Task: estimate the r2SCAN meta-GGA result for monoclinic V₅Zn [C2/m].
Answer: D(E_F) 0.87 per eV per atom

Q: What does r²SCAN shifted to the HSE06 gap give for rhombohedral Li₃Mg₅SnAs₃ [R3m]?
A: The calculated onset–gap separation (E_onset − E_gap) is 1.57 eV, the direct-transition absorption onset at α = 10 × 10⁴ cm⁻¹ is 2.65 eV, the α_dir(589 nm) is 3.5 per μm and the ideal solar cell efficiency for a 0.5 μm thick absorber with direct absorption only is 1.3 %.

Q: What does r²SCAN+rVV10 give for tetragonal La₂RhBi₄ [P4̄m2]?
A: The bare plasma frequency ω_pl is 3.46 eV, the rms Fermi velocity ⟨v_F²⟩^(1/2) is 4.05 ×10⁵ m/s, the figure of merit ρ_0λ is 19.5 ×10⁻¹⁶ Ω m², the ω_p,min is 1.10 eV, the ħω_p (max) is 4.16 eV and the ρ_0λ along the best axis is 13.7 ×10⁻¹⁶ Ω m².

Task: estimate the r2SCAN meta-GGA result for orthorhombic NaY(BH₄)₄ [Cmcm].
Answer: n-type DOS effective mass 2.0 m_e, conduction band effective density of states N_c at 300 K 7.2e+19 cm⁻³, gap to the next-higher conduction band 0.00 eV, hole effective mass m_p* 4.7 m_e, density-of-states mass m_d* for holes 12 m_e and valence band effective density of states N_v at 300 K 1.1e+21 cm⁻³

Q: What does r2SCAN meta-GGA give for orthorhombic MgNiIr [Imma]?
A: The calculated E_gap is 0.0 eV.

Q: What does r²SCAN+SOC give for orthorhombic Sr₂NiH₆ [Cmce]?
A: The band gap E_g including spin-orbit coupling (r2SCAN) is 1.00 eV.

Task: estimate the r2SCAN meta-GGA result for orthorhombic CoRuIr [Cmcm].
Answer: magnitude of the Co spin magnetic moment with spin-orbit coupling 1.94 Bohr magnetons and magnitude of the Ir spin magnetic moment with spin-orbit coupling 0.25 Bohr magnetons

Task: estimate the r2SCAN meta-GGA result for tetragonal LaNiPtAl₂ [P4/nmm].
Answer: R at λ = 450 nm 50 %, R at λ = 550 nm 54 %, R at λ = 633 nm 61 % and R at λ = 650 nm 61 %

Q: What does r²SCAN+rVV10 give for C11H11CaNO7 [P-1]?
A: The formation energy per atom is -0.7 eV atom⁻¹.

Q: What does r²SCAN+rVV10 give for monoclinic BaZrZnAs₃ [P2₁/m]?
A: The ε_2^inter(0.5 eV) is 27, the ε_2^inter(0.75 eV) is 19, the ε_2^inter(1 eV) is 13, the ε_2^inter(1.25 eV) is 11, the ε_2^inter(1.5 eV) is 10 and the ε_2^inter(2 eV) is 8.0.

Task: estimate the HSE06 hybrid DFT result for C11H12F2O4 [C2].
Answer: calculated E_g^dir 5.15 eV and calculated electronic band gap E_g with SOC included 4.96 eV

Q: What does r2SCAN meta-GGA give for tetragonal Pt₂MnGa?
A: The mean atoms-in-molecules (AIM) basin volume for Pt is 18.7 Å3, the mean atoms-in-molecules (AIM) basin volume for Mn is 9.9 Å3 and the mean atoms-in-molecules (AIM) basin volume for Ga is 11.2 Å3.

Q: What does r²SCAN+rVV10 give for monoclinic C₅H₅CuIN₃O₂ [P2₁/c]?
A: The nearest-neighbour Cu–I distance is 2.62 Å.

Q: What does r2SCAN meta-GGA give for monoclinic La₆Ni₃Zn [P2₁/m]?
A: The Fermi-level DOS projected onto La 5d orbitals (per eV per La atom) is 1.06, the Fermi-level DOS projected onto La 4f orbitals (per eV per La atom) is 0.10, the Fermi-level DOS projected onto Ni 3d orbitals (per eV per Ni atom) is 0.31 and the Fermi-level DOS projected onto Zn 3d orbitals (per eV per Zn atom) is 0.012.

Task: estimate the r2SCAN meta-GGA result for orthorhombic SrZn₂In₅ [Immm].
Answer: absorption cross section per unit volume of a small sphere in water from 400 to 700 nm 8.6 μm²/μm³ and absorption cross section per unit volume of a small sphere in water from 700 to 1350 nm 2.3 μm²/μm³

Q: What does r²SCAN+rVV10 shifted to the HSE06 gap give for GeSCl [Cm]?
A: The refractive index at 589 nm normal to the ab plane is 2.15, the index of refraction for a-polarized light (589 nm) is 2.36 and the n_b(589 nm) is 2.38.

Q: What does r2SCAN meta-GGA give for hexagonal Ta₂CuZn₃ [P6₃/mmc]?
A: The G-modulus is 92.9 GPa, the modulus of elasticity in tension is 237 GPa, the Poisson ratio is 0.27, the density ρ is 12.1 g cm⁻³, the bulk modulus is 174 GPa and the A^U is 0.02.

Q: What does r²SCAN+rVV10 give for triclinic C₁₃H₁₃FN₂O₃ [P1̄]?
A: The n-type DOS effective mass is 11 m_e, the conduction band effective density of states N_c at 300 K is 9.6e+20 cm⁻³, the gap to the next-higher conduction band is 0.01 eV, the hole effective mass m_p* is 7.6 m_e, the density-of-states mass m_d* for holes is 5.7 m_e and the valence band effective density of states N_v at 300 K is 3.4e+20 cm⁻³.

Task: estimate the r2SCAN meta-GGA result for orthorhombic HoScO₃ [Pnma].
Answer: G-modulus 90.1 GPa, modulus of elasticity in tension 232 GPa, Poisson ratio 0.29, density ρ 7.08 g cm⁻³, bulk modulus 179 GPa and A^U 0.19

Task: estimate the r²SCAN+U result for rhombohedral Mg₂FeNbO₆ [R3].
Answer: formation energy per atom -2.7 eV atom⁻¹

Q: What does r²SCAN+U shifted to the HSE06 gap give for orthorhombic CrPaO₄ [Pbcn]?
A: The long-wavelength refractive index is 2.14, the high-frequency relative permittivity is 4.60, the refractive index n (λ = 589 nm) is 2.20, the static electronic birefringence is 0.066, the birefringence at 589 nm is 0.071 and the Abbe number is 30.

Task: estimate the r2SCAN meta-GGA result for orthorhombic AuZnIn₂ [Amm2].
Answer: calculated electronic band gap E_g with SOC included 0.00 eV

Task: estimate the r2SCAN meta-GGA result for Na2In2B2P4O16(OH)2 [P21/c].
Answer: magnitude of e²qQ/h at the In site 21.5 MHz, highest-frequency In NQR line 3.29 MHz, electric field gradient V_zz at H 4.07 ×10²¹ V/m², asymmetry parameter of the electric field gradient at H 0.12, magnitude of e²qQ/h at the H site 0.281 MHz and highest-frequency H NQR line 0.219 MHz

Q: What does r2SCAN meta-GGA give for Ba2MgTaO6 [Fm-3m]?
A: The electric field gradient V_zz at Ba is 0.00 ×10²¹ V/m², the electric field gradient V_zz at Mg is 0.00 ×10²¹ V/m², the electric field gradient V_zz at Ta is 0.00 ×10²¹ V/m², the electric field gradient V_zz at O is -1.67 ×10²¹ V/m², the asymmetry parameter of the electric field gradient at O is 0.00 and the magnitude of e²qQ/h at the O site is 1.03 MHz.

Task: estimate the r²SCAN+rVV10 result for monoclinic Pt₅RhSe₁₂ [C2/m].
Answer: V/N 21 Å³/atom

Task: estimate the r2SCAN meta-GGA result for Ba2PdGa4Ge3 [P-4m2].
Answer: (ρλ)_max (worst transport axis) 84.3 ×10⁻¹⁶ Ω m²

Q: What does r2SCAN meta-GGA give for MgRhSn3 [C2/m]?
A: The R at λ = 450 nm is 59 %, the R at λ = 550 nm is 59 %, the R at λ = 633 nm is 60 % and the R at λ = 650 nm is 60 %.

Q: What does r2SCAN meta-GGA give for Mg6PtIn3 [Pnnm]?
A: The colour parameter L* is 90, the colour parameter a* is 1, the CIELAB yellow-blue coordinate b* is 1 and the C* value in CIELAB color space is 2.

Task: estimate the r²SCAN+rVV10 result for monoclinic Bi₅O₇I [C2/m].
Answer: in-plane electron effective mass 1.1 m_e, n-type DOS effective mass 1.2 m_e, conduction band effective density of states N_c at 300 K 3.5e+19 cm⁻³, gap to the next-higher conduction band 0.19 eV, hole effective mass m_p* 1.7 m_e and hole effective mass parallel to the layers 1.2 m_e

Q: What does r²SCAN+rVV10 give for monoclinic C₆H₆NO₆PZn [P2₁/m]?
A: The formation energy per atom is -0.8 eV atom⁻¹.

Q: What does r2SCAN meta-GGA give for CsSb(SO4)2 [P212121]?
A: The electron band mass is 1.70 m_e.

Task: estimate the r2SCAN meta-GGA result for orthorhombic CsAlH₄.
Answer: mean atoms-in-molecules (AIM) basin volume for Cs 40.2 Å3, mean atoms-in-molecules (AIM) basin volume for Al 6.4 Å3 and mean atoms-in-molecules (AIM) basin volume for H 17.5 Å3